amorphous SiO₂ with a methylated surface, used as a model of SiOCH, having 2.8 Si-CH₃ and 1.4 OH per square nanometer, reaction O-H* + SiH3Cl → O-SiH2Cl* + H2, surface cell area 1.45 nm², p = 10 Pa | transition-state theory on optB88-vdW//r²SCAN+rVV10 (remark: r2SCAN+rVV10 missed its lab check on sticking probabilities; one patch of a glass that a learned potential made; the slab may have a lower form; with estimated vibrations) | log10 of the net rate per site in s⁻¹, ignoring competing reactions (150 °C): -11.6 | log10 of the net rate per site in s⁻¹, ignoring competing reactions (250 °C): -9.3 | log10 of the net rate per site in s⁻¹, ignoring competing reactions (350 °C): -7.7 | log10 of the net rate per site in s⁻¹, ignoring competing reactions (450 °C): -6.6
amorphous HfO₂ surface bearing 6.7 OH groups per nm², reaction O-H* + Hf(MeCp)2Me(OMe) → O-Hf(MeCp)2(OMe)* + CH4 (Hf(MeCp)2Me(OMe) = methoxo(methyl)bis(methylcyclopentadienyl)hafnium) at a full inhibitor layer of trimethoxy(propyl)silane (bound by Si(nPr)(OMe)3 + H* → SiC5H13O2* + CH4O; 2.5 per nm²), surface cell area 1.19 nm², p = 10 Pa | transition-state theory on optB88-vdW//r²SCAN+rVV10 (remark: not checked against measurements; from a constrained structure, not a true saddle; one patch of a glass that a learned potential made; the final products' energy is unknown; with estimated vibrations) | log10 of the net rate per site in s⁻¹, ignoring competing reactions (150 °C): -49.2 | log10 of the net rate per site in s⁻¹, ignoring competing reactions (250 °C): -40.7 | log10 of the net rate per site in s⁻¹, ignoring competing reactions (350 °C): -35.0